Simulation summary

Calculations on NiTiZn5 (P4/mmm) with r2SCAN yield a shear modulus μ of 56.1 GPa, a tensile modulus of 144 GPa, a negative ratio of transverse to axial strain of 0.28, a mass density of 7.07 g/cm³, a bulk modulus of elasticity of 111 GPa and a universal elastic anisotropy index of 1.3.

With r2SCAN+rVV10, we obtain for P2TeS6 (R3) a shear modulus μ of 10.9 GPa, a tensile modulus of 28.1 GPa, a negative ratio of transverse to axial strain of 0.28, a mass density of 2.98 g/cm³, a bulk modulus of elasticity of 18.9 GPa and a universal elastic anisotropy index of 3.1.

With r2SCAN, we obtain for MnNi12Si3 (P4/mmm) a shear modulus μ of 111 GPa, a tensile modulus of 286 GPa, a negative ratio of transverse to axial strain of 0.29, a mass density of 8.25 g/cm³, a bulk modulus of elasticity of 223 GPa and a universal elastic anisotropy index of 0.50.

With r2SCAN+rVV10, we obtain for RhSnS3 (P21/m) a shear modulus μ of 25.5 GPa, a tensile modulus of 65.3 GPa, a negative ratio of transverse to axial strain of 0.28, a mass density of 5.34 g/cm³, a bulk modulus of elasticity of 41.8 GPa and a universal elastic anisotropy index of 2.7.

With r2SCAN, we obtain for In2N4Sr5 (Cmce) a shear modulus μ of 38.1 GPa, a tensile modulus of 93.8 GPa, a negative ratio of transverse to axial strain of 0.23, a mass density of 4.90 g/cm³, a bulk modulus of elasticity of 58.3 GPa and a universal elastic anisotropy index of 0.06.

With r2SCAN, we obtain for AlMg5Pd (P4/mmm) a shear modulus μ of 33.0 GPa, a tensile modulus of 82.6 GPa, a negative ratio of transverse to axial strain of 0.25, a mass density of 2.97 g/cm³, a bulk modulus of elasticity of 55.4 GPa and a universal elastic anisotropy index of 0.81.

Calculations on AlCuLaZn2 (Imm2) with r2SCAN yield a shear modulus μ of 32.4 GPa, a tensile modulus of 85.7 GPa, a negative ratio of transverse to axial strain of 0.32, a mass density of 6.28 g/cm³, a bulk modulus of elasticity of 81.5 GPa and a universal elastic anisotropy index of 1.5.

Calculations on CaFeLaO4 (I4mm) with r2SCAN+U yield a shear modulus μ of 72.5 GPa, a tensile modulus of 188 GPa, a negative ratio of transverse to axial strain of 0.30, a mass density of 5.43 g/cm³, a bulk modulus of elasticity of 156 GPa and a universal elastic anisotropy index of 0.21.

Calculations on Mn2FeReO6 (P21/c) with r2SCAN+U yield a shear modulus μ of 61.1 GPa, a tensile modulus of 162 GPa, a negative ratio of transverse to axial strain of 0.32, a mass density of 6.90 g/cm³, a bulk modulus of elasticity of 148 GPa and a universal elastic anisotropy index of 0.26.

Measurements on Mo3S4 (R-3) find a density of 5.2 g/cm³ (X-ray density from lattice parameters). Calculations on Chevrel-phase Mo3S4 with r2SCAN yield a shear modulus μ of 29.2 GPa, a tensile modulus of 77.0 GPa, a negative ratio of transverse to axial strain of 0.32, a mass density of 5.11 g/cm³, a bulk modulus of elasticity of 70.6 GPa and a universal elastic anisotropy index of 0.85.

With r2SCAN, we obtain for wurtzite-stannite CdCu2Se4Si a shear modulus μ of 25.7 GPa, a tensile modulus of 68.3 GPa, a negative ratio of transverse to axial strain of 0.33, a mass density of 5.40 g/cm³, a bulk modulus of elasticity of 66.1 GPa and a universal elastic anisotropy index of 0.25.

Calculations on In2NSc6 (Fm-3m) with r2SCAN yield a shear modulus μ of 42.5 GPa, a tensile modulus of 109 GPa, a negative ratio of transverse to axial strain of 0.28, a mass density of 4.67 g/cm³, a bulk modulus of elasticity of 81.2 GPa and a universal elastic anisotropy index of 1.2.

Calculations on ScTiSnN (P-3m1) with r2SCAN yield a shear modulus μ of 86.1 GPa, a tensile modulus of 212 GPa, a negative ratio of transverse to axial strain of 0.23, a mass density of 5.98 g/cm³, a bulk modulus of elasticity of 132 GPa and a universal elastic anisotropy index of 0.03.

Calculations on Ti2CuGa2 (P4/mbm) with r2SCAN yield a shear modulus μ of 85.3 GPa, a tensile modulus of 210 GPa, a negative ratio of transverse to axial strain of 0.23, a mass density of 6.50 g/cm³, a bulk modulus of elasticity of 131 GPa and a universal elastic anisotropy index of 0.42.

With r2SCAN, we obtain for AuHfSc (P4mm) a shear modulus μ of 48.5 GPa, a tensile modulus of 127 GPa, a negative ratio of transverse to axial strain of 0.30, a mass density of 11.3 g/cm³, a bulk modulus of elasticity of 108 GPa and a universal elastic anisotropy index of 0.62.

With r2SCAN+rVV10, we obtain for GaInSe4Zn (I-4) a shear modulus μ of 23.6 GPa, a tensile modulus of 60.1 GPa, a negative ratio of transverse to axial strain of 0.27, a mass density of 5.34 g/cm³, a bulk modulus of elasticity of 43.6 GPa and a universal elastic anisotropy index of 1.1.

With r2SCAN+U, we obtain for double perovskite CoLa2O6Ru a shear modulus μ of 53.9 GPa, a tensile modulus of 146 GPa, a negative ratio of transverse to axial strain of 0.35, a mass density of 7.08 g/cm³, a bulk modulus of elasticity of 165 GPa and a universal elastic anisotropy index of 0.48.

With r2SCAN, we obtain for LaCuPb (P63/mmc) a shear modulus μ of 40.0 GPa, a tensile modulus of 99.8 GPa, a negative ratio of transverse to axial strain of 0.25, a mass density of 8.76 g/cm³, a bulk modulus of elasticity of 63.4 GPa and a universal elastic anisotropy index of 0.28.

With r2SCAN, we obtain for AuLaSr (Cmcm) a shear modulus μ of 14.6 GPa, a tensile modulus of 38.0 GPa, a negative ratio of transverse to axial strain of 0.30, a mass density of 7.34 g/cm³, a bulk modulus of elasticity of 31.2 GPa and a universal elastic anisotropy index of 0.43.

With r2SCAN, we obtain for BaPd4B (P6/mmm) a shear modulus μ of 45.9 GPa, a tensile modulus of 122 GPa, a negative ratio of transverse to axial strain of 0.33, a mass density of 9.17 g/cm³, a bulk modulus of elasticity of 116 GPa and a universal elastic anisotropy index of 0.19.

Calculations on Hf4CN3 (Pm-3m) with r2SCAN yield a shear modulus μ of 188 GPa, a tensile modulus of 458 GPa, a negative ratio of transverse to axial strain of 0.22, a mass density of 13.5 g/cm³, a bulk modulus of elasticity of 275 GPa and a universal elastic anisotropy index of 0.18.

With r2SCAN, we obtain for Mg4Pd5Y (P4/mmm) a shear modulus μ of 29.6 GPa, a tensile modulus of 80.8 GPa, a negative ratio of transverse to axial strain of 0.36, a mass density of 7.07 g/cm³, a bulk modulus of elasticity of 96.1 GPa and a universal elastic anisotropy index of 2.6.

With r2SCAN, we obtain for IrLa2Si2 (C2/m) a shear modulus μ of 33.1 GPa, a tensile modulus of 87.7 GPa, a negative ratio of transverse to axial strain of 0.32, a mass density of 7.47 g/cm³, a bulk modulus of elasticity of 80.3 GPa and a universal elastic anisotropy index of 0.71.

With r2SCAN, we obtain for Cu2LaO8Sr3 (Amm2) a shear modulus μ of 70.8 GPa, a tensile modulus of 181 GPa, a negative ratio of transverse to axial strain of 0.28, a mass density of 5.99 g/cm³, a bulk modulus of elasticity of 134 GPa and a universal elastic anisotropy index of 0.04.